DFT results

substitutional Si on the Hf site near the interface of orthorhombic Hf0.5Zr0.5O2(100) on amorphous SiO2 (0.1 Å into the amorphous SiO2 from interface 1, at a site bonded to 6 O) was studied in TASK (remark: one site in one model; one charge is only metastable; includes a wider rearrangement of the stack; not converged with the cell's size; the same calculation in HSE06 missed its lab check), where its Fermi energy, from the orthorhombic Hf0.5Zr0.5O2 VBM, at which charge states 0 and -1 are equally stable equals 5.21 eV.
Within TASK, an O vacancy with added 2 H near the interface of orthorhombic Hf0.5Zr0.5O2(100) on amorphous Al2O3 (0.0 Å into the amorphous Al2O3 from interface 1) (remark: one site in one model; one charge is only metastable; the glass itself may hold the carrier; the passivant doesn't stay bonded at the defect; its depth differs with its charge; the same calculation in HSE06 missed its lab check) is found to have a Fermi energy, from the orthorhombic Hf0.5Zr0.5O2 VBM, at which charge states +3 and +2 are equally stable of 0.19 eV.